crystal  space group  system  method  remark  result
bare Cu(111)  -  surface Cu atom (bonded to 9 Cu, and to P of the adsorbate; 0.3 Å above the adsorbate-free surface's top heavy atom) beside intact adsorbed P(NMe2)3, coverage 1.14 per nm²  r2SCAN on r2SCAN+rVV10 geometries  -  ground-state Bader charge of Cu 0.03 e; Cu Bader charge (core-hole state, incl. hole charge) 0.53 e
Au  Fm-3m, No. 225  copper on a lattice site (CuAu)  DFT (r2SCAN)  -  partial charge on copper from Bader analysis 0.44 e; atomic magnetic moment of copper 0 Bohr magnetons; relaxation volume -5.0 Å³; d_min(Cu-Au) 2.86 Å
NiSi2  Fm-3m, No. 225  interstitial copper (Cu_{i}) diffusion  DFT (r2SCAN)  -  net Bader charge of the Cu atom in the transition state -0.17 e; Cu magnetic moment at the saddle point 0 Bohr magnetons; relaxation volume at the saddle point 14.7 Å³; shortest Cu-Si interatomic distance at the saddle point 2.23 Å; shortest Cu-Ni interatomic distance at the saddle point 2.38 Å
Ru2Al3  I4/mmm, No. 139  copper diffusing by the vacancy mechanism, substitutional on the Ru site, paired with V_Ru  DFT (r2SCAN)  -  net Bader charge of the Cu atom in the transition state -1.08 e; Cu magnetic moment at the saddle point 0 Bohr magnetons; relaxation volume at the saddle point 3.4 Å³; shortest Cu-Al interatomic distance at the saddle point 2.54 Å; shortest Cu-Ru interatomic distance at the saddle point 2.89 Å
monoclinic HfO2  -  complex formed by hafnium-site magnesium and copper at an interstitial site (Mg_{Hf}–Cu_{i}), charge -1, atom: Cu with 5 O at 2.04 to 2.16 Å, 1 Mg at 2.41 Å and 1 Hf at 2.70 Å, part of the defect  DFT (r2SCAN)  -  ground-state Bader charge of Cu 0.65 e
an extra Cu atom in amorphous Y2O3  -  charge 0, mean over cells  DFT (r2SCAN)  a learned potential made the glass; charge or spin leaves the guest in some cells  QTAIM charge of Cu at the transition state of migration 0.30 e
Cu2O  Pn-3m, No. 224  complex formed by oxygen-site chlorine and oxygen-site chlorine (ClO–ClO), charge state 0  DFT (r2SCAN)  -  Bader charge of one Cu atom 1.3 Å from the defect center 0.40 e; avg. Bader charge (2 Cu sites, 1.8 Å from defect center) 0.45 e; average Bader charge of 2 Cu atoms 3.0 Å from the defect center (lower-valued of 2 types at that distance) 0.28 e; Bader charge of one Cu atom 3.0 Å from the defect center (higher value of the 2 types at that distance) 0.58 e; Bader charge of one O atom 3.1 Å from the defect center -1.10 e; Bader charge of one Cu atom 3.3 Å from the defect center 0.29 e